compound, system, theory, remark, result
"freestanding Hf0.5Zr0.5O2 membrane with (001) faces and 6 cation layers, derived from the centrosymmetric Pbcn polymorph", "indices in the a, b, c = 5.0, 5.7, 5.2 Å setting, Hf/Zr alternating plane by plane, adsorbate-free", r2SCAN+rVV10, the same calculation in HSE06 missed its lab check; the k-mesh can miss a band edge, ionisation energy I from bulk E_v (mean of top and bottom faces) 7.50 eV
unsupported (101) nanosheet comprising 8 cationic layers of orthorhombic Pca21-HfO2, "polarization along c, 1 F⁻ adsorbed on the positive surface and 1 O replaced by F on the negative surface per 36 Å² cell", one-shot HSE06 on r2SCAN+rVV10 orbitals and geometries, this method missed its lab check; the k-mesh can miss a band edge, ionisation energy from the bulk band edge (polarisation's positive face) 7.83 eV; ionization energy from the bulk VBM at the negative polar surface 8.44 eV
a free-standing (001) film of 2 cation layers cut from monoclinic (P21/c) ZrO2, "in-plane lattice relaxed, with areas as cut, bare", HSE06 on r2SCAN+rVV10 geometries, "not checked against measurements; the film left that phase as it relaxed, and what it became depends on the search; the k-mesh can miss a band edge", energy from the valence band maximum to the vacuum level (average of both surfaces) 9.36 eV; EA (average of both surfaces) 3.14 eV; theoretical band gap (counting any surface states) 6.2 eV